{"formula": "Ni3ZnSi5", "sg": "C2/c", "xc": "DFT (r2SCAN)", "formation energy [eV/atom]": -0.4}
{"formula": "tetragonal Zn₂RuCr", "sg": "P4mm", "xc": "DFT (r2SCAN)", "formation energy [eV/atom]": 0.0}